Computed values

Nb(110) with adsorbed NH2 and no other surface species or termination layer, molecularly adsorbed at 0.81 per nm² / r2SCAN+rVV10 / shortest N(adsorbate)-Nb(surface) bond length: 2.24 Å / largest Δr(N–H) upon adsorption: -0.003 Å